At the r²SCAN+D4 level, mitrofanovite Pt$_3$Te$_4$ shows a shear modulus of 34 GPa and a Young's modulus of 86 GPa.